First-principles data

Within HSE, Ag2InBS4 in I-4 is found to have a HSE06 Fermi surface complexity factor for electrons of 0.9, a HSE06 electron effective mass along the lightest direction of 0.22 m_0, an effective mass m* of electrons along the axis of largest mass from the HSE06 hybrid functional of 0.23 m_0, a min[E_CB2(k) − E_CB1(k)] for k near the CBM (HSE06) of 1.26 eV, an assured n-type complexity factor calculated with the HSE06 hybrid functional of 0.9 and an assured DOS mass m_d* for electrons from HSE06 of 0.22 m_0.
Ga2Ge2O7 in P21/c was studied in HSE, where its HSE06 Fermi surface complexity factor for electrons equals 1, its HSE06 electron effective mass along the lightest direction equals 0.31 m_0, its effective mass m* of electrons along the axis of largest mass from the HSE06 hybrid functional equals 0.34 m_0, its min[E_CB2(k) − E_CB1(k)] for k near the CBM (HSE06) equals 2.21 eV, its assured n-type complexity factor calculated with the HSE06 hybrid functional equals 1 and its assured DOS mass m_d* for electrons from HSE06 equals 0.32 m_0.
TlSe-type thallium indium disulfide was studied in HSE, where its HSE06 Fermi surface complexity factor for electrons equals 1.1, its HSE06 electron effective mass along the lightest direction equals 0.26 m_0, its effective mass m* of electrons along the axis of largest mass from the HSE06 hybrid functional equals 0.57 m_0, its min[E_CB2(k) − E_CB1(k)] for k near the CBM (HSE06) equals 1.76 eV, its assured n-type complexity factor calculated with the HSE06 hybrid functional equals 1.1 and its assured DOS mass m_d* for electrons from HSE06 equals 0.42 m_0.
Ag2TcCl6 in R-3 was studied in HSE (remark: without spin-orbit coupling), where its HSE06 Fermi surface complexity factor for electrons equals 2.1, its HSE06 electron effective mass along the lightest direction equals 2.78 m_0, its effective mass m* of electrons along the axis of largest mass from the HSE06 hybrid functional equals 3.17 m_0, its min[E_CB2(k) − E_CB1(k)] for k near the CBM (HSE06) equals 0.07 eV, its assured n-type complexity factor calculated with the HSE06 hybrid functional equals 0.9 and its assured DOS mass m_d* for electrons from HSE06 equals 2.80 m_0.